Within GGA-PBEsol, Au₄PbSiP₂Bi₂ (space group Amm2) is found to have a crystallographic density Dx of 10.14 g/cc, a mean nearest-neighbour distance of 2.426 Å, a lattice parameter a of 10.80 Å, a unit-cell edge length b of 3.701 Å, a lattice constant c of 12.32 Å and a mean bond length between the Bi site and its 6 nearest neighbours of 2.839 Å.

Within GGA-PBEsol, Al₈BSi₅ (space group R3̄m) is found to have a crystallographic density Dx of 2.222 g/cc, a mean nearest-neighbour distance of 2.429 Å, a lattice parameter a of 3.905 Å, a lattice constant c of 62.33 Å and an average distance from the Si site to its first coordination shell of 2.483 Å.